[ωB97M(2) with measured sublimation enthalpies] the reaction Rh(hfac)(CO)2(g) + 10 H2O(g) → Rh(s) + 7 CO2(g) + 15/2 H2(g) + 6 HF(g), hfac: hexafluoroacetylacetonate (remark: the same calculation in ωB97M-V missed its lab check): ΔH_rxn(298 K) = -0.89 eV
[ωB97M(2) with measured sublimation enthalpies and rev-vdW-DF2's formation energy of the solid] balanced reaction 5 MoF6 + 13 SiH3CH3 → Mo5Si3 + 10 SiF3CH3 + 18 H2 + 3 CH4 (solid Mo5Si3, all other species gaseous) (remark: the same calculation in ωB97M-V missed its lab check): ΔH_rxn(298 K) = -47.71 eV